[r²SCAN+U+rVV10] triclinic CoC₂O₄·4H₂O (space group P1̄): electron effective mass in a direction tilted 17 degrees from the c axis = 3.1 m₀, electron effective mass m* along a direction tilted 17° from the reciprocal axis b* = 4.2 m₀, effective electron mass at 15° to the a direction = 29 m₀
[r²SCAN+U] monoclinic Ni(VO)₂(PO₄)₂ (space group P2₁/c): electron effective mass along c = 2.1 m₀, electron effective mass along b = 42 m₀
[r²SCAN+rVV10] K3La2ErSe6 (space group C2/m): electron effective mass along b = 0.59 m₀, effective electron mass at 5° to the a direction = 0.60 m₀, electron effective mass m_e* at 5° from the (001) normal = 0.71 m₀
[r²SCAN+rVV10] trigonal SrErInBr₆ (space group P3̄1c): electron effective mass in the ab plane = 1.5 m₀, electron effective mass along c = 0.91 m₀
[r²SCAN] orthorhombic LiMg₂ReN₄ (space group Pmn2₁): electron effective mass along [100] = 1.4 m₀, electron effective mass along c = 1.9 m₀, electron effective mass along b = 5.0 m₀
[r²SCAN+rVV10] SrAg2PuCl8 (space group P-1): electron effective mass along a direction 6° from [111] = 33 m₀
[r²SCAN+rVV10] triclinic C₂₈H₁₈N₄O₂ (space group P1̄): electron effective mass at 8° from the b axis = 0.63 m₀, electron effective mass along a direction 14° from [101̄] = 7.7 m₀, conduction-band effective mass 23° off the bc-plane normal = 13 m₀
[r²SCAN] monoclinic CaZrGeO₅ (space group C2/c): electron effective mass along b = 0.50 m₀, electron effective mass along a direction 5° from [101] = 0.56 m₀, electron effective mass along a direction 10° from [101̄] = 0.67 m₀
[r²SCAN] Rb2KRuF6 (space group C2/m): electron effective mass along b = 9.9 m₀, electron effective mass along c = 19 m₀
[r²SCAN+U] rhombohedral NaFeO₃ (space group R3̄): electron effective mass in the ab plane = 2.9 m₀
[r²SCAN+U] monoclinic FePaAsO₅ (space group C2/c): electron effective mass along b = 25 m₀, electron effective mass in a direction tilted 18 degrees from the c axis = 34 m₀
[r²SCAN+rVV10] C11H12NO5P (space group P21): electron effective mass along b = 2.4 m₀, effective electron mass at 7° to the a direction = 6.0 m₀, electron effective mass m_e* at 7° from the (001) normal = 22 m₀
[r²SCAN+rVV10] triclinic C₉H₁₆N₂O₃ (space group P1̄): electron effective mass in a direction tilted 4 degrees from the c axis = 2.5 m₀, conduction-band effective mass 8° off the bc-plane normal = 4.6 m₀, electron effective mass perpendicular to the ac plane = 41 m₀
[r²SCAN+rVV10] trigonal BSe (space group P3̄m1): electron effective mass in the ab plane = 0.33 m₀, electron effective mass along c = 0.46 m₀
[r²SCAN+rVV10] tetragonal CuZn₂GaTe₄ (space group I4̄2m): electron effective mass in the ab plane = 0.22 m₀, electron effective mass along c = 0.26 m₀
[r²SCAN] monoclinic KLiPdF₅ (space group C2/c): electron effective mass along b = 5.9 m₀, effective electron mass at 11° to the a direction = 7.0 m₀
[r²SCAN] rhombohedral AuScO₂ (space group R3̄m): electron effective mass in the ab plane = 1.0 m₀, electron effective mass along c = 0.36 m₀
[r²SCAN+rVV10] C6H8Cu2Mo3N6O10 (space group P-1): electron effective mass along a direction 5° from [011] = 29 m₀
[r²SCAN+rVV10] monoclinic Cs₂Nd₂PaS₆ (space group C2/m): electron effective mass along a direction 17° from [101] = 0.89 m₀, electron effective mass along b = 1.1 m₀, electron effective mass along a direction 6° from [101̄] = 1.6 m₀
[r²SCAN+rVV10] Rb2TmYS4 (space group P2/m): electron effective mass along b = 0.50 m₀, effective electron mass at 4° to the a direction = 0.52 m₀, electron effective mass m_e* at 4° from the (001) normal = 0.69 m₀
[r²SCAN+rVV10] rhombohedral NaPbIn₂Br₆ (space group R3): electron effective mass in the ab plane = 2.1 m₀, electron effective mass along c = 28 m₀
[r²SCAN+rVV10] Tl2Tm2PaSe6 (space group C2/m): electron effective mass along b = 1.6 m₀, effective electron mass at 11° to the a direction = 2.2 m₀, electron effective mass m_e* at 11° from the (001) normal = 5.6 m₀
[r²SCAN] monoclinic Ba₇Ir₆O₁₉ (space group C2/m): electron effective mass along b = 1.2 m₀, electron effective mass along [100] = 6.9 m₀
[r²SCAN] rhombohedral Rb₂AlPu₃O₁₂ (space group R3̄m): electron effective mass in the ab plane = 4.8 m₀, electron effective mass along c = 11 m₀
[r²SCAN] monoclinic LaIO₅ (space group C2/c): m_e* (⊥ bc) = 0.39 m₀, electron effective mass along b = 0.62 m₀, electron effective mass along c = 0.95 m₀
[r²SCAN] K2Cr2HAsO10 (space group P3221): electron effective mass in the ab plane = 8.2 m₀, electron effective mass along c = 7.8 m₀
[r²SCAN+rVV10] monoclinic Tl₃Tm₂BiSe₆ (space group C2/m): m_e* along [101̄] = 0.19 m₀, m_e* perpendicular to that axis = 0.35 m₀
[r²SCAN+rVV10] triclinic C₁₇H₁₃FO₄S (space group P1̄): electron effective mass along a direction 14° from [110] = 4.9 m₀, electron effective mass along a direction 5° from [11̄0] = 9.6 m₀, electron effective mass m_e* at 3° from the (001) normal = 14 m₀
[r²SCAN] rhombohedral RbNi₂S₃ (space group R3̄m): electron effective mass in the ab plane = 0.42 m₀, electron effective mass along c = 1.4 m₀
[r²SCAN+rVV10] monoclinic C₁₃H₉ClOS (space group P2₁): electron effective mass along b = 2.3 m₀, electron effective mass along a direction 21° from [101] = 2.7 m₀, effective electron mass at 34° to the a direction = 4.5 m₀
[r²SCAN+rVV10] monoclinic Na₂BaThTe₄ (space group P2/m): electron effective mass along b = 0.45 m₀, m_e* along [101] = 0.57 m₀, electron effective mass along a direction 3° from [101̄] = 3.1 m₀
[r²SCAN] EuCuSeF (space group P4/nmm): electron effective mass in the ab plane = 0.23 m₀, electron effective mass along c = 0.38 m₀